Calculated properties

Formula & Symmetry & System & Method & Result \\
\hline
K2NiF4-type Sr$_2$VO$_4$ & - & - & DFT-PBEsol & average DOS within approximately ±0.4 eV of the Fermi level 0.294 states/eV per atom; spin polarisation near the Fermi level 70.37 %; max. atomic spin moment m$_s$ 0.595 μB \\
Pd$_9$Au$_2$Zn & P4/mmm & silver dopant on a palladium site (site 2 of 4), 1 in every 36 substituted & DFT-r2SCAN & average DOS within approximately ±0.4 eV of the Fermi level 0.952 states/eV per atom \\
Fe$_3$Sn$_4$ & C2/m & - & DFT-PBEsol & average DOS within approximately ±0.4 eV of the Fermi level 0.703 states/eV per atom; max. atomic spin moment m$_s$ 2.097 μB \\
La8Ge5Te & I-4 & - & DFT-PBEsol & average DOS within approximately ±0.4 eV of the Fermi level 0.703 states/eV per atom \\
RhPt$_2$CuAl$_8$ & P422 & palladium dopant on a platinum site (next to 8 Al and 2 Cu), 1 in every 4 substituted & DFT-PBEsol & average DOS within approximately ±0.4 eV of the Fermi level 0.412 states/eV per atom \\
CaRh$_4$P$_3$ & P4/mmm & - & DFT-r2SCAN & average DOS within approximately ±0.4 eV of the Fermi level 0.357 states/eV per atom \\
Ti$_5$PtZn$_2$ & C2/m & indium dopant on a zinc site, 1 in every 8 substituted & DFT-r2SCAN & average DOS within approximately ±0.4 eV of the Fermi level 1.090 states/eV per atom \\
corundum-type Ti$_2$O$_3$ & - & hafnium dopant on a titanium site, 1 in every 16 substituted & DFT (LDA) & average DOS within approximately ±0.4 eV of the Fermi level 0.587 states/eV per atom \\
Zr$_6$ZnBi$_2$ & P$\bar{6}$2m & - & WC & average DOS within approximately ±0.4 eV of the Fermi level 0.740 states/eV per atom \\
ScPd5In2 & I4/mmm & neutral In vacancy, 32-atom cell & SCAN+rVV10 & average DOS within approximately ±0.4 eV of the Fermi level 0.370 states/eV per atom \\
LaY$_2$InO & P4/mmm & neutral interstitial boron atom, simulation box of 30 atoms & r2SCAN+D3(BJ)-ATM & average DOS within approximately ±0.4 eV of the Fermi level 0.574 states/eV per atom \\
BaAu$_2$Sn & R$\bar{3}$m & zinc dopant on a gold site, 1 in every 16 substituted & DFT-HSE06 & average DOS within approximately ±0.4 eV of the Fermi level 0.314 states/eV per atom \\
Sc$_4$BiTe$_3$ & Cmmm & - & LAK & average DOS within approximately ±0.4 eV of the Fermi level 0.681 states/eV per atom \\
Hf$_2$TaSe$_3$Te$_3$ & P3m1 & neutral selenium vacancy (site 2 of 3), simulation box of 36 atoms & HSE06+D3(BJ) & average DOS within approximately ±0.4 eV of the Fermi level 0.348 states/eV per atom \\
SrIr$_5$Zn$_7$ & C2 & aluminum dopant on a zinc site (next to 4 Ir and 6 Zn), 1 in every 14 substituted & DFT-PBEsol & average DOS within approximately ±0.4 eV of the Fermi level 0.564 states/eV per atom \\
orthorhombic RuB$_2$ & - & magnesium dopant on a ruthenium site, 1 in every 8 substituted & MS1 & average DOS within approximately ±0.4 eV of the Fermi level 0.231 states/eV per atom \\